Calculated properties

## amorphous InGaZnO4 of low density (5.24 g/cm³), In atom (with a share of the trapped electrons; neighbours O at 2.14, 2.18, 2.22 and 2.47 Å; nearest metal In at 2.93 Å; 1.75 Å from the defect) at an O vacancy (charge 0; the missing O was bonded to 2 In and 1 Zn; nearest metals In at 1.6 Å, In at 1.7 Å, Zn at 2.2 Å, Ga at 3.2 Å and Zn at 3.3 Å)
r²SCAN results
remark: a learned potential made the glass
ns(defect) − ns(no defect) within the same atom's sphere: 0.08